1. Ba5SrTiO8 (space group Immm): OFR2 (remark: doubtful: it includes the strain energy of another functional's geometry) ΔE_mix vs. Fm-3m Sr₆TiO₈ and Fm-3m Ba₆TiO₈ 10.24 meV/atom